We ran r²SCAN on r²SCAN+rVV10 geometries on the adsorbed product of the step O-Ta(NMe2)4* + H → O-Ta(NMe2)3(NMeCH2)* + H2 (earlier: Ta(NMe2)5 binds at O-H and loses NMe2 as HNMe2) on hydroxylated α-cristobalite SiO2(101) (single silanols, 4.9 OH/nm²) (adsorbed at an areal density of 0.61/nm²) (remark: the product may have lower forms) and found that its vacuum-level shift upon adsorption (vs. the adsorbate-free surface) is -0.79 eV. We ran r²SCAN on r²SCAN+rVV10 geometries on reacted SiMe3Cl (split into C3H9Si (on O) and Cl (on La)) on bare hexagonal La2O3(0001) surface (adsorbed at an areal density of 0.83/nm²) (remark: other products may be lower) and found that its vacuum-level shift upon adsorption (vs. the adsorbate-free surface) is 0.10 eV.